Calculated properties

Formula & Symmetry & Theory & Result \\
\hline
Cs4LiNp3O12 & I4/mmm, no. 139 & r2SCAN+U & mean Bader charge (Cs) 0.85 e; mean Bader charge (Li) 0.95 e; mean Bader charge (Np) 2.85 e; mean Bader charge (O) -1.08 e \\
Sc4Ni2Ga5 & P2/m, no. 10 & r2SCAN & mean Bader charge (Sc) 1.49 e; mean Bader charge (Ni) -1.17 e; mean Bader charge (Ga) -0.73 e \\
Sc6MnNi5 & Pmma, no. 51 & r2SCAN & mean Bader charge (Sc) 1.46 e; mean Bader charge (Mn) -0.77 e; mean Bader charge (Ni) -1.59 e \\
WPt & Amm2, no. 38 & r2SCAN & mean Bader charge (W) 0.79 e; mean Bader charge (Pt) -0.79 e \\
RbCdSbS3 & P21/m, no. 11 & r2SCAN+rVV10 & mean Bader charge (Rb) 0.83 e; mean Bader charge (Cd) 0.85 e; mean Bader charge (Sb) 1.28 e; mean Bader charge (S) -0.98 e \\
Li2USn3Se6 & C2/m, no. 12 & r2SCAN+rVV10 & mean Bader charge (Li) 0.91 e; mean Bader charge (U) 1.91 e; mean Bader charge (Sn) 0.97 e; mean Bader charge (Se) -1.11 e \\
Ca3PtAu3 & C2/m, no. 12 & r2SCAN & mean Bader charge (Ca) 1.42 e; mean Bader charge (Pt) -1.07 e; mean Bader charge (Au) -1.07 e \\
ThIr5 & P6/mmm, no. 191 & r2SCAN & mean Bader charge (Th) 2.07 e; mean Bader charge (Ir) -0.41 e \\
Y3Cu3Ga8 & Immm, no. 71 & r2SCAN & mean Bader charge (Y) 1.60 e; mean Bader charge (Cu) -0.34 e; mean Bader charge (Ga) -0.47 e \\
NH4Li(H2PO4)2 & P21/c, no. 14 & r2SCAN+rVV10 & mean Bader charge (Li) 0.90 e; mean Bader charge (P) 3.87 e; mean Bader charge (O) -1.52 e; mean Bader charge (N) -1.17 e; mean Bader charge (H) 0.58 e \\
uranium digermanide (UGe2) & Cmmm, no. 65 & r2SCAN & mean Bader charge (U) 1.38 e; mean Bader charge (Ge) -0.69 e \\
CrP2O6 & C2/c & r2SCAN+U & mean Bader charge (Cr) 1.60 e; mean Bader charge (P) 3.88 e; mean Bader charge (O) -1.56 e \\
Ti3CrIn2C2 & P3m1, no. 156 & r2SCAN & mean Bader charge (Ti) 1.48 e; mean Bader charge (Cr) 1.00 e; mean Bader charge (In) -0.72 e; mean Bader charge (C) -2.00 e \\
Zr3FeGe2 & Pnma, no. 62 & r2SCAN & mean Bader charge (Zr) 1.33 e; mean Bader charge (Fe) -0.79 e; mean Bader charge (Ge) -1.61 e \\
Ca2AuGe2 & C2/m & r2SCAN & mean Bader charge (Ca) 1.39 e; mean Bader charge (Au) -1.11 e; mean Bader charge (Ge) -0.83 e \\
Sb3Te & R-3m, no. 166 & r2SCAN+rVV10 & mean Bader charge (Sb) 0.09 e; mean Bader charge (Te) -0.27 e \\